{"compound": "oxygen vacancy near the a-ZrO2/a-SiO2 interface", "system": "d_int = 0.3 Å (in a-ZrO2, from interface #1)", "method": "TASK", "remark": "one site in one model; shallow levels aren't counted; a lower structure may be missing", "preferred charge state for a Fermi level at the valence band top of amorphous ZrO2 [e]": 2, "equilibrium charge state at EF = EC in a-ZrO2 [e]": -2}
{"compound": "AlP (F-43m) with Ge on 3.12% of the P sites (7.6×10²⁰ cm⁻³)", "system": "periodic array of neutral dopants, at the undoped r2SCAN lattice, site symmetry -43m, no spin-orbit coupling", "method": "TASK on r2SCAN geometries", "remark": "not checked against measurements; another form is close in energy, and other methods may prefer it; its carriers are neither clearly free nor bound; the valence band edge is ill-defined", "theoretical average energy above Ev of the dopant-induced gap band in the majority-spin channel [eV]": 0.14, "theoretical offset from the valence band maximum to the bottom of the majority-spin in-gap dopant band [eV]": -0.01, "theoretical in-gap impurity band (IB) upper edge for majority spin (VBM = 0) [eV]": 0.27, "occupancy of the majority-spin in-gap impurity band [%]": 100, "dopant (Ge) contribution to the spin-majority defect band in the gap [%]": 27, "fraction of the majority-spin in-gap impurity band localized on the nearest neighbors of Ge [%]": 12}
{"compound": "bare Ge(100) p(2×2) surface with tilted dimers", "system": "C atom (in C6H18N3Sn; bonded to 3 H and N; one of 6 alike) of reacted Sn(NMe2)4 (split into C6H18N3Sn (on Ge) and C2H6N (on Ge)), surface concentration Γ = 0.78 nm⁻²", "method": "r2SCAN ΔSCF on r2SCAN+rVV10 geometries", "remark": "its lab check passed, but had no case like this; other products may be lower", "C 1s binding energy (referenced to the vacuum level of the adsorbate-free surface, calibrated to one measured line) [eV]": 290.41}
{"compound": "the aqueous equilibrium [Fe(H2O)6]²⁺ + Br⁻ ⇌ [FeBr(H2O)5]⁺ + H2O", "method": "ωB97M-V/C-PCM//B3LYP-D4 with no outer waters", "remark": "the same calculation in ωB97M-V/SMD missed its lab check", "common logarithm of the equilibrium binding constant at 25 °C": 5.0}
{"compound": "TaCl5 on F-functionalized α-cristobalite SiO2(101) (4.9 F per nm²)", "system": "adsorbed without dissociation, 0.61/nm²", "method": "rev-vdW-DF2//r2SCAN+rVV10", "remark": "not checked against measurements", "electronic adsorption energy ΔE_ads, exothermic negative [eV]": -0.41}
{"compound": "gallium arsenide", "space_group": "F-43m, no. 216", "system": "ordered alloy with Se substituting for 1 of 8 As atoms, Ga8As7Se (F-43m), uncharged cell, stretched in the [111] direction with all other strains free to relax", "method": "DFT-r2SCAN", "relative change in volume ΔV/V0 under 1% tensile strain [%]": 0.5, "relative change in volume ΔV/V0 under 2.5% tensile strain [%]": 1.3, "relative change in volume ΔV/V0 under 5% tensile strain [%]": 2.7, "relative change in volume ΔV/V0 under 7.5% tensile strain [%]": 4.3, "relative change in volume ΔV/V0 under 10% tensile strain [%]": 6.1, "relative change in volume ΔV/V0 under 12.5% tensile strain [%]": 8.0}
{"compound": "monoclinic zirconia", "system": "pair made of a substitutional Ta impurity at the Zr site and a substitutional Ga impurity at the Zr site, q = 0", "method": "DFT-r2SCAN", "remark": "such values missed their lab check", "initial-state shift in O 1s core-electron binding energy (ΔCEBE) from its perfect-crystal value, for a single atom 1.0 Å from the defect center [eV]": 0.22, "initial-state shift in O 1s core-electron binding energy (ΔCEBE) from its perfect-crystal value, for a single atom 1.6 Å from the defect center [eV]": -0.18, "initial-state O 1s core-level binding-energy shift relative to the perfect crystal (single atom 2.5 Å from the defect center, lower value of the 2 inequivalent sites at that distance) [eV]": -0.07, "initial-state ΔEB(O 1s) w.r.t. perfect crystal (one atom at r = 2.5 Å from defect center, higher-valued of 2 site types at this r) [eV]": 0.47, "initial-state shift in O 1s core-electron binding energy (ΔCEBE) from its perfect-crystal value, for a single atom 2.7 Å from the defect center [eV]": -0.20, "initial-state shift in O 1s core-electron binding energy (ΔCEBE) from its perfect-crystal value, for a single atom 2.9 Å from the defect center [eV]": -0.02}
{"compound": "corundum (alumina)", "system": "substitutional Zn impurity at the Al site, M_tot = 1 μ_B at q = 0, M_tot = 0 μ_B at q = -1", "method": "DD-r2SCAN", "remark": "such values missed their lab check", "Franck–Condon relaxation energy in charge state 0 after a vertical transition from charge state -1 [eV]": 1.19, "HR factor, q = 0, starting at the q = -1 geometry": 18, "1D effective phonon energy ħΩ, charge 0, 0/-1 CCD [meV]": 55, "Franck–Condon relaxation energy in charge state -1 after a vertical transition from charge state 0 [eV]": 1.59, "HR factor, q = -1, starting at the q = 0 geometry": 23, "1D effective phonon energy ħΩ, charge -1, 0/-1 CCD [meV]": 61}
{"compound": "otherwise clean (10-10)-oriented GaN surface", "system": "reaction GeH4(g) + NH2* → NH(GeH3)* + H2(g) (exchange with a surface group; the two bonds swap partners) at a surface Ga atom, N-H at a neighbouring site, 1.32 nm² periodic surface cell", "method": "rev-vdW-DF2//r2SCAN+rVV10", "remark": "not checked against measurements", "activation energy referenced to an intermediate [eV]": 0.94, "transition-state energy relative to the separated reactants [eV]": -0.03, "barrier for the back reaction out of an intermediate [eV]": 0.84}
{"compound": "a free-standing (111) film of 6 cation layers cut from polar orthorhombic (Pca21) Hf0.5Zr0.5O2", "system": "polar axis c, Hf and Zr in alternate planes, with 1 × (OH⁻ added on the positive face and H⁺ added on the negative face), doped with 1 Si for Hf per 45 Å² cell, dopants in the outermost cation layer at the polarization's negative face", "method": "r2SCAN+rVV10", "remark": "not checked against measurements; includes a lasting rearrangement of the host; sensitive to the arrangement of H", "doping-induced change in the vacuum level difference (positive polar surface minus negative polar surface) [eV]": -0.89}
{"compound": "antimony telluride", "system": "lattice Te atom given an initial recoil energy, Bi2Te3-type, 3 Sb nearest neighbours, 140 atoms, 0 K, lattice fixed at r2SCAN+rVV10, PKA launched about 3° off [11-20], 42° away from a bonded neighbour, passing 0.2 Å from the Te atom lying 4.3 Å ahead, one run with an 8.29 eV PKA", "method": "r2SCAN molecular dynamics", "E_pot(t = 8.04 fs) − E_pot(perfect crystal) [eV]": 0.16, "E_pot(t = 11.25 fs) − E_pot(perfect crystal) [eV]": 0.31, "E_pot(t = 17.78 fs) − E_pot(perfect crystal) [eV]": 0.81, "E_pot(t = 24.56 fs) − E_pot(perfect crystal) [eV]": 1.53, "E_pot(t = 35.59 fs) − E_pot(perfect crystal) [eV]": 2.61, "E_pot(t = 52.42 fs) − E_pot(perfect crystal) [eV]": 2.96}
{"compound": "gaseous SnO", "system": "name: tin monoxide", "method": "binary-encounter-Bethe (BEB) theory on G0W0 levels//ωB97X-D3(BJ)", "remark": "not checked against measurements", "total EI cross section (12 eV) [Å²]": 0.628, "total EI cross section (15 eV) [Å²]": 1.59, "total EI cross section (20 eV) [Å²]": 3.05, "total EI cross section (30 eV) [Å²]": 4.76, "total EI cross section (50 eV) [Å²]": 5.98, "total EI cross section (70 eV) [Å²]": 6.14}